Cu_Mo defect 4.6 Å beneath the Si-terminated hexagonal MoSi2(10-11) surface was studied in RPBE on rescaled rev-vdW-DF2 geometries (remark: the same calculation in rev-vdW-DF2 missed its lab check on pure metals), where its substitutional energy of Cu at the Mo site (μ_Cu and μ_Mo from the pure solids) equals 2.71 eV.
Within r²SCAN+rVV10 on rescaled rev-vdW-DF2 geometries, N substituting for one Ni atom at a depth of 1.7 Å in Ni/Si-terminated NiSi(111) (axes b < a < c, N relaxes off the site) (remark: the same calculation in rev-vdW-DF2 missed its lab check on pure metals) is found to have an E_f(N_Ni) vs. NH3(g) − 3/2 H2(g) and FM solid Ni of 1.35 eV and an E_seg (vs. equivalent site 4.0 Å deep, negative when this site is preferred) of -1.11 eV.
a substitutional S impurity at a lattice site 1.4 Å beneath the (100) surface of Mo (S relaxes off the site) was studied in r²SCAN+rVV10 on rescaled rev-vdW-DF2 geometries (remark: the same calculation in rev-vdW-DF2 missed its lab check on pure metals; metastable, as a structure with a displaced host atom lies over 1 eV lower), where its substitution energy of S for Mo (S referenced to gas-phase H2S minus H2, Mo to solid Mo) equals 0.70 eV and its E_seg (vs. equivalent site 4.6 Å deep, negative when this site is preferred) equals -1.21 eV.
Within BEEF-vdW on rescaled rev-vdW-DF2 geometries, Mo in place of one Si atom 0.3 Å below the Si-terminated C49-TiSi2(021) surface (axes a < c < b) (remark: the same calculation in rev-vdW-DF2 missed its lab check on pure metals; the real surface would probably be partly covered by its own adatoms) is found to have a substitutional energy of Mo at the Si site (μ_Mo and μ_Si from the pure solids) of 1.77 eV and an E_seg (vs. equivalent site 5.1 Å deep, negative when this site is preferred) of -0.35 eV.